Computed values

compound	system	functional	remark	result
gaseous Cu(acac)2	name: bis(acetylacetonato)copper	G0W0@ωB97X-D3(BJ)//ωB97X-D3(BJ)	not checked against measurements	binding energy of occupied level 7 (counted from the highest, with levels of like energy grouped) 10.5 eV; binding energy of occupied level 8 (counted from the highest, with levels of like energy grouped) 10.7 eV; binding energy of occupied level 9 (counted from the highest, with levels of like energy grouped) 10.8 eV; binding energy of occupied level 10 (counted from the highest, with levels of like energy grouped) 10.9 eV; binding energy of occupied level 11 (counted from the highest, with levels of like energy grouped) 11.0 eV; binding energy of occupied level 12 (counted from the highest, with levels of like energy grouped) 11.3 eV
gaseous BCl2(NHtBu)	name: (tert-butylamino)dichloroborane	G0W0@ωB97X-D3(BJ)//ωB97X-D3(BJ)	-	binding energy of occupied level 7 (counted from the highest, with levels of like energy grouped) 13.3 eV; binding energy of occupied level 8 (counted from the highest, with levels of like energy grouped) 13.5 eV; binding energy of occupied level 9 (counted from the highest, with levels of like energy grouped) 14.0 eV; binding energy of occupied level 10 (counted from the highest, with levels of like energy grouped) 14.2 eV; binding energy of occupied level 11 (counted from the highest, with levels of like energy grouped) 14.4 eV; binding energy of occupied level 12 (counted from the highest, with levels of like energy grouped) 15.1 eV
gaseous SiClBr2I	name: dibromochloroiodosilane	G0W0@ωB97X-D3(BJ)//ωB97X-D3(BJ)	-	binding energy of occupied level 7 (counted from the highest, with levels of like energy grouped) 14.2 eV; binding energy of occupied level 8 (counted from the highest, with levels of like energy grouped) 14.5 eV; binding energy of occupied level 9 (counted from the highest, with levels of like energy grouped) 17.4 eV
gaseous BBr3(NCMe)	name: (acetonitrile)tribromoboron	G0W0@ωB97X-D3(BJ)//ωB97X-D3(BJ)	-	binding energy of occupied level 7 (counted from the highest, with levels of like energy grouped) 15.3 eV; binding energy of occupied level 8 (counted from the highest, with levels of like energy grouped) 17.9 eV; binding energy of occupied level 9 (counted from the highest, with levels of like energy grouped) 18.7 eV
gaseous Zn(nBu)	name: butylzinc	G0W0@ωB97X-D3(BJ)//ωB97X-D3(BJ)	not checked against measurements	binding energy of occupied level 7 (counted from the highest, with levels of like energy grouped) 14.0 eV; binding energy of occupied level 8 (counted from the highest, with levels of like energy grouped) 15.6 eV; binding energy of occupied level 9 (counted from the highest, with levels of like energy grouped) 16.4 eV; binding energy of occupied level 10 (counted from the highest, with levels of like energy grouped) 16.5 eV; binding energy of occupied level 11 (counted from the highest, with levels of like energy grouped) 16.5 eV; binding energy of occupied level 12 (counted from the highest, with levels of like energy grouped) 18.7 eV
gaseous MoCl3(PMe3)2	name: trichlorobis(trimethylphosphine)molybdenum	G0W0@ωB97X-D3(BJ)//ωB97X-D3(BJ)	not checked against measurements	binding energy of occupied level 7 (counted from the highest, with levels of like energy grouped) 9.9 eV; binding energy of occupied level 8 (counted from the highest, with levels of like energy grouped) 10.2 eV; binding energy of occupied level 9 (counted from the highest, with levels of like energy grouped) 10.5 eV; binding energy of occupied level 10 (counted from the highest, with levels of like energy grouped) 10.7 eV; binding energy of occupied level 11 (counted from the highest, with levels of like energy grouped) 10.7 eV; binding energy of occupied level 12 (counted from the highest, with levels of like energy grouped) 10.9 eV